amorphous MgAl2O4, one He atom, at one cell's bottleneck, in a ring of 2 Al, 2 Mg and 4 O atoms, centred 1.87 Å from the nearest atom of the undisturbed glass, closest contact He to Al 2.05 Å, at the transition state by r2SCAN+rVV10 (remark: a learned potential made the glass) -> QTAIM charge of He -0.05 e, greatest distance moved by any atom of the glass 0.26 Å, deformation energy of the glass 0.21 eV
Mo [Im-3m], cleavage fracture along a (100) sheet of He_i defects, 1 He per 4 primitive in-plane unit cells (planar density 2.52 × 10¹⁴ cm⁻²), electrically neutral cell, fracture plane between layers 1.58 Å apart, He inside the crystal before fracture by DFT (r2SCAN) (remark: r2SCAN probably overstates the clean faces' magnetism) -> net Bader charge of helium -0.19 e, nearest He–Mo separation 1.925 Å, out-of-plane expansion at the sheet 0.12 Å